Simulation summary

We ran detailed balance with unit sticking on r²SCAN+rVV10//rev-vdW-DF2 on CH$_{3}$C(CH$_{2}$)NH$_{2}$ adsorbate on Al/Cu-terminated θ-phase CuAl$_{2}$(101) (remark: the same calculation in rev-vdW-DF2 missed its lab check on binding energies) and found that its log10 of the desorption rate constant in s⁻¹ (200 °C) is 4.8, its log10 of the desorption rate constant in s⁻¹ (300 °C) is 6.8 and its log10 of the desorption rate constant in s⁻¹ (400 °C) is 8.2.
We ran detailed balance with unit sticking on rev-vdW-DF2 on NiCl$_{2}$* on Al-terminated NiAl(100) (remark: this method missed its lab check on binding energies) and found that its log10 of the desorption rate constant in s⁻¹ (200 °C) is -41.1, its log10 of the desorption rate constant in s⁻¹ (300 °C) is -30.9 and its log10 of the desorption rate constant in s⁻¹ (400 °C) is -23.8.
We ran detailed balance with unit sticking on r²SCAN+rVV10//rev-vdW-DF2 on Al(acac)(CH$_{3}$)$_{2}$/Rh(100) (acac: acetylacetonate) (remark: the same calculation in rev-vdW-DF2 missed its lab check on binding energies) and found that its log10 of the desorption rate constant in s⁻¹ (200 °C) is -11.4, its log10 of the desorption rate constant in s⁻¹ (300 °C) is -5.9 and its log10 of the desorption rate constant in s⁻¹ (400 °C) is -2.0.
We ran detailed balance with unit sticking on rev-vdW-DF2 on atomic Cl adsorbed on Al-terminated Ni2Al3(10-11) (remark: this method missed its lab check on binding energies) and found that its log10 of the desorption rate constant in s⁻¹ (200 °C) is -31.8, its log10 of the desorption rate constant in s⁻¹ (300 °C) is -23.8 and its log10 of the desorption rate constant in s⁻¹ (400 °C) is -18.2.
When AlH$_{2}$Cl adsorbed on the Al/Ru termination of RuAl(110) is calculated with detailed balance with unit sticking on rev-vdW-DF2 (remark: this method missed its lab check on binding energies), the log10 of the desorption rate constant in s⁻¹ (200 °C) is -23.9, the log10 of the desorption rate constant in s⁻¹ (300 °C) is -16.9 and the log10 of the desorption rate constant in s⁻¹ (400 °C) is -12.1.
When I2 on the Al-terminated (110) surface of D0₂₃ ZrAl$_{3}$ is calculated with detailed balance with unit sticking on RPBE//rev-vdW-DF2 (remark: the same calculation in rev-vdW-DF2 missed its lab check on binding energies; some starts fell apart, so it may be short-lived), the log10 of the desorption rate constant in s⁻¹ (200 °C) is 4.3, the log10 of the desorption rate constant in s⁻¹ (300 °C) is 6.2 and the log10 of the desorption rate constant in s⁻¹ (400 °C) is 7.5.
When Cu(hfac)(cod) adsorbed on Al/Cu-terminated η2-CuAl(001) (axes b < c < a) (cod: 1,5-cyclooctadiene, hfac: hexafluoroacetylacetonate) is calculated with detailed balance with unit sticking on rev-vdW-DF2 (remark: this method missed its lab check on binding energies; an adsorbed state has a lower form, perhaps behind a barrier; some starts fell apart, so it may be short-lived), the log10 of the desorption rate constant in s⁻¹ (200 °C) is -14.7, the log10 of the desorption rate constant in s⁻¹ (300 °C) is -8.7 and the log10 of the desorption rate constant in s⁻¹ (400 °C) is -4.5.
When SiCl$_{2}$* on Si-terminated HfSi(210) (cell axes b < c < a) is calculated with detailed balance with unit sticking on optB88-vdW//rev-vdW-DF2 (remark: the same calculation in rev-vdW-DF2 missed its lab check on binding energies), the log10 of the desorption rate constant in s⁻¹ (200 °C) is -10.1, the log10 of the desorption rate constant in s⁻¹ (300 °C) is -5.4 and the log10 of the desorption rate constant in s⁻¹ (400 °C) is -2.2.